monoclinic InGa2AlSb4 (Pm) was studied in DFT (LDA) (remark: without LO-TO splitting), where its highest zone-center phonon equals 316 cm-1.
monoclinic ZrO2 (P21/c) (-4.5% biaxial strain in the (001) plane) was studied in DFT-PBEsol, where its longest distance from O to its first shell of neighbours equals 2.295 Å and its strain normal to the (001) plane equals 4.479 %.
Within DFT (LDA), orthorhombic ZrTiO4 (Pmn2_1) (biaxial ε∥ = +1%, (001) plane) (remark: doubtful) is found to have a hole mass (harmonic mean over directions) of 2.529 m_e.
trigonal SbBP2 (P3m1) (at 1.5 gigapascals) was studied in DFT (LDA), where its density of states within about 0.4 eV of the Fermi level equals 0.280 states/eV per atom.
Within DFT-PBE, tetragonal RbCuTe (P4/nmm) (biaxial ε∥ = -0.5%, (001) plane) is found to have a volume of 30.1 Å³/atom.
trigonal Sn6C5Ge (P31m) was studied in DFT (LDA), where its volume equals 17.5 Å³/atom.
trigonal Al6N5P (P3m1) was studied in DFT-PBE, where its density of states within about 0.4 eV of the Fermi level equals 0.063 states/eV per atom.
A nanosheet of LiSbBr4 was studied in DFT (LDA) (remark: doubtful), where its hole mass (harmonic mean over directions) equals 0.989 m_e.
orthorhombic CaCeZr2O7 (Imma) (biaxial ε∥ = -1.5%, (100) plane) was studied in DFT-PBE, where its lattice constant a equals 7.528 Å, its lattice constant b equals 7.486 Å, its lattice constant c equals 10.48 Å, its density equals 5.339 g/cm³, its mean distance to the nearest neighbour equals 2.127 Å and its shortest distance from Ce to its first shell of neighbours equals 2.213 Å.
Within optB88-vdW, orthorhombic WMoSi4 (Cmme) ((010) in-plane biaxial strain of +2%, no out-of-plane cell relaxation) is found to have a density of states within about 0.4 eV of the Fermi level of 0.137 states/eV per atom, an energy relative to the unstrained cell of 15.95 meV/atom and a mean in-plane stress, positive in tension of 8.866 GPa.
tetragonal ScCuTi2O6 (I-42m) was studied in DFT-r2SCAN, where its volume equals 10.5 Å³/atom.
Within DFT-r2SCAN, WTaIrPt (Pmm2) is found to have a density of 20.05 g/cm³, a mean distance to the nearest neighbour of 2.762 Å, a lattice constant a of 2.791 Å, a lattice constant b of 4.547 Å, a lattice constant c of 4.908 Å and a mean distance from the Ta site to its 12 nearest neighbours of 2.805 Å.